{"formula": "cubic YNiSb", "sg": "F-43m", "case": "temperature: 600, carriers: electrons, doping: 19", "xc": "r²SCAN", "AMSET electron mobility along the second-best axis at 600 K [cm²/Vs]": 75, "ratio of POP to total scattering rate for electrons in the pristine crystal at T = 600 K [%]": 92, "polar optical phonon scattering rate of electrons in the pure crystal at 600 K [per ps]": 32.2, "AMSET-calculated mobility at 600 K for an electron concentration of 10¹⁹ cm⁻³ [cm²/Vs]": 62, "electrical conductivity at an electron concentration of 10¹⁹ cm⁻³ and 600 K (AMSET) [S/cm]": 120, "AMSET-calculated best-axis power factor (PF) at 600 K, maximized over electron concentration [μW/(cm K²)]": 134.2}
{"formula": "orthorhombic Sc2SeS2", "sg": "Immm", "case": "temperature: 600, carriers: electrons, doping: 19", "xc": "r²SCAN", "AMSET electron mobility along the second-best axis at 600 K [cm²/Vs]": 10, "ratio of POP to total scattering rate for electrons in the pristine crystal at T = 600 K [%]": 97, "polar optical phonon scattering rate of electrons in the pure crystal at 600 K [per ps]": 188.8, "AMSET-calculated mobility at 600 K for an electron concentration of 10¹⁹ cm⁻³ [cm²/Vs]": 12, "electrical conductivity at an electron concentration of 10¹⁹ cm⁻³ and 600 K (AMSET) [S/cm]": 20, "AMSET-calculated best-axis power factor (PF) at 600 K, maximized over electron concentration [μW/(cm K²)]": 20.4}